DFT results

C7H4O2SZn in C2/c was studied in r2SCAN+rVV10, where its bulk over shear modulus equals 2.57, its longitudinal sound speed equals 2.84 km/s, its transverse sound speed equals 1.44 km/s, its mean sound speed equals 1.61 km/s, its Debye temperature equals 212 K and its minimum lattice thermal conductivity equals 0.62 W/(m K).
RuMn$_2$ in No. 63 was studied in r2SCAN, where its plasma frequency equals 3.24 eV, its rms Fermi velocity equals 3.88 ×10⁵ m/s, its resistivity times mean free path equals 19.5 ×10⁻¹⁶ Ω m², its lowest plasma frequency equals 2.49 eV, its highest plasma frequency equals 4.03 eV and its resistivity times mean free path along best axis equals 13.5 ×10⁻¹⁶ Ω m².